AcAsS (Pnma) by DFT-HSE06 → calculated smallest direct gap 1.02 eV, bandgap calculated with spin–orbit coupling (SOC) 0.98 eV